First-principles data

Within DFT-PBEsol, hexagonal N1 Sc1 Sn1 Ti1 [P63mc] (remark: without LO-TO splitting) is found to have a top optical phonon of 538 cm-1.

Within DFT-PBEsol, PdAu5Cu4 [Cmmm] is found to have a longitudinal speed of sound in a polycrystal of 3.914 km/s, a transverse speed of sound in a polycrystal of 1.716 km/s and an elastic Debye temperature of 236.4 K.

monoclinic Co1 Ir7 Ru4 [C2] was studied in DFT-PBEsol, where its density of states within about 0.4 eV of the Fermi level equals 0.970 states/eV per atom and its energy of mixing from RuCo2 and RuIr2 in the Immm structure equals 4.074 meV/atom.

Within PET-MAD-S 1.6 (machine-learned potential), monoclinic Hg1 Ir2 La2 Rh1 [C2/m] is found to have a volume of 20.2 Å³/atom.

Within DFT-r2SCAN, the (110) surface of Fe2CoPt2Ni [P4mm] (7.5 Å film) is found to have a net moment of 1.67 μB/atom.

the cubic Ru2 V1 Zn1 (110) surface [Fm-3m] (8.4 Å thick) was studied in vdW-DF-cx (remark: doubtful: it includes the strain energy of another functional's geometry), where its surface energy equals 2.64 J/m2.

Within r2SCAN+SOC, Pt substituting for Pd (8-fold site) in MgY2Pd3Al4 [P-4m2] (1 in 12) is found to have a density of states within about 0.4 eV of the Fermi level of 0.546 states/eV per atom.

Within vdW-DF2, a neutral S interstitial in MnGa2S2Se2 [P1] (35-atom cell) is found to have a net spin moment of the cell of 25 μB and a largest spin moment on one atom of 4.238 μB.

Substitutional tin on the indium site (8-fold site) in orthorhombic Al1 As2 In1 [Amm2] (substituted fraction x = 1/12) was studied in r2SCAN+SOC (remark: doubtful: it includes the strain energy of another functional's geometry), where its substitution energy equals 0.33 eV.

Within DFT (LDA), a (100) film of WRh2Co (about 8 Å thick ({0001} on the underlying hexagonal axes), with Mo for the outermost Co) is found to have a density of states within about 0.2 eV of the Fermi level of 1.073 states/eV per atom and a largest spin moment on one atom of 0.001 μB.

A nanosheet of monoclinic S3 Se1 Sn2 [Cm] (1 monolayer) was studied in rev-vdW-DF2 (remark: doubtful), where its ionization energy equals 6.59 eV.

A neutral Ge vacancy (4-fold site) in Ba2Zn4InGe3 [P-4m2] (30-atom cell, from the pure elements) was studied in PET-OMat-S (machine-learned potential), where its defect formation energy equals 0.90 eV.